Simulation summary

r2SCAN+U gives Cl3LiMn (R3c, #161) a mean atomic volume of 20 A^3/atom.
HSE06 hybrid DFT gives BaNa2O2 (C2/c, #15) a mean atomic volume of 18 A^3/atom.
r2SCAN meta-GGA predicts that BaCuMnO5Y (P4/nmm, #129) has a mean atomic volume of 12 A^3/atom.
r2SCAN meta-GGA gives BC3Mo5W (Amm2, #38) a mean atomic volume of 11 A^3/atom.